DFT results

When Ta5V in P4/mmm, no. 123 is calculated with rev-vdW-DF2, the volume is 17.2 Å³/atom.